Calculated properties

At the transition-state theory on r2SCAN+rVV10 level, the reaction O-H* + AlCl3 → O-AlCl2* + HCl on amorphous SiO2 with 4.1 OH/nm² (10 Pa gas pressure, 1.45 nm² cell) (remark: not checked against measurements; one patch of a glass that a learned potential made; the slab has a lower form) shows an Arrhenius activation energy of the gaseous product's desorption step, 250 °C of 0.29 eV, a base-10 logarithm of the Arrhenius A factor for release of the gaseous product from the surface, in s⁻¹, at 250 °C of 15.7 and a log10 k_des (k_des in s⁻¹) for the gaseous product at 250 °C of 12.9.
According to transition-state theory on rev-vdW-DF2//r2SCAN+rVV10, the reaction OH* + aniline → NHPh* + H2O on β-phase Si3N4(0001) covered by 6.0 OH and 6.0 NH per nm² (10 Pa gas pressure, 1.50 nm² cell) (remark: not checked against measurements; the slab has a lower form) has an Arrhenius activation energy of the gaseous product's desorption step, 250 °C of 0.35 eV and a log10 k_des (k_des in s⁻¹) for the gaseous product at 250 °C of 11.8.